Simulation summary

crystal & symmetry & system & method & remark & result \\
\hline
TiPbO3 & #11 & - & HSE06+D3 & - & hole mass (harmonic mean over directions) 1.083 m_e \\
HfPtS3Se & Pm & sheet, 2 layers & GLLB-SC & - & hole mass (harmonic mean over directions) 0.677 m_e \\
ordered Sn0.125Ge0.875Se & #8 & - & r2SCAN+rVV10 & doubtful & hole mass (harmonic mean over directions) 1.212 m_e \\
Sc5As3Se3 & #25 & - & rMS-RPBEl & doubtful & hole mass (harmonic mean over directions) 1.956 m_e \\
GaInBaO4 & #74 & - & r2SCAN & doubtful & hole mass (harmonic mean over directions) 2.590 m_e \\
B5P2AsBiSb & #1 & - & PBEsol+D3(BJ) & - & hole mass (harmonic mean over directions) 0.353 m_e; energy of mixing from B5P2AsSb2 and B5P2AsBi2 in the P1 structure 0.098 meV/atom \\
GaAl2PSb2 & Imm2 & - & MS1 & - & hole mass (harmonic mean over directions) 0.206 m_e \\
Ba2CaCdTi2Se8 & Pm & - & PBEsol & - & hole mass (harmonic mean over directions) 1.036 m_e \\
ordered Cd0.5Zn0.5SiAs2 & #82 & - & LDA & - & hole mass (harmonic mean over directions) 0.155 m_e; shear modulus (Hill average) 38.65 GPa; Young's modulus (Hill average) 98.82 GPa; elastic constant C11 112.2 GPa; elastic constant C12 55.43 GPa; elastic constant C13 57.93 GPa \\
MgAg2GeS4 & I-4 & - & r2SCAN+rVV10 & doubtful & hole mass (harmonic mean over directions) 0.811 m_e \\
ordered BaHf0.5Zr0.5Sn2O7 & #5 & - & PBEsol & - & hole mass (harmonic mean over directions) 2.875 m_e; energy of mixing from BaZrSn2O7 and BaHfSn2O7 in the C2 structure 0.122 meV/atom \\
ordered HfSn0.5Ge0.5O4 & #119 & - & LDA & doubtful & hole mass (harmonic mean over directions) 1.550 m_e \\
K2RbTlCd2Si2S8 & P222 & - & WC & - & hole mass (harmonic mean over directions) 1.762 m_e \\
ordered FrCl0.4I0.6 & #12 & - & SOGGA & doubtful & hole mass (harmonic mean over directions) 1.499 m_e \\
Sr2Ca2SnPb3Te8 & C2/m & - & PBEsol & - & hole mass (harmonic mean over directions) 0.281 m_e; energy of mixing from SrCaSn2Te4 and SrCaPb2Te4 in the P2/m structure -1.096 meV/atom \\
CuAgBaSeS & #12 & - & BEEF-vdW & - & hole mass (harmonic mean over directions) 0.673 m_e \\
ordered Hf0.6Ti0.4S2 & #12 & - & r2SCAN+D3(BJ) & - & hole mass (harmonic mean over directions) 0.695 m_e \\
SnMgNa2Se4 & #82 & - & LDA & - & hole mass (harmonic mean over directions) 0.497 m_e \\
GaInSe3 & #9 & - & PBEsol & - & hole mass (harmonic mean over directions) 0.248 m_e; shear modulus (Hill average) 16.05 GPa; Young's modulus (Hill average) 40.62 GPa; Poisson's ratio (Hill average) 0.266; longitudinal speed of sound in a polycrystal 3.082 km/s \\
Bi2Ba4S & #139 & - & PBEsol & - & hole mass (harmonic mean over directions) 0.390 m_e \\
ordered In0.5Ga0.5S & #15 & - & r2SCAN+SOC & - & hole mass (harmonic mean over directions) 0.637 m_e \\
Li4Nb4S7O & Cm & - & r2SCAN & - & hole mass (harmonic mean over directions) 0.667 m_e; energy of mixing from LiNbO2 and LiNbS2 in the P63/mmc structure 61.00 meV/atom \\
RbClF & I4/mmm & - & r2SCAN & doubtful & hole mass (harmonic mean over directions) 3.676 m_e \\
MgKRbH4 & #107 & - & LDA & doubtful & hole mass (harmonic mean over directions) 1.341 m_e \\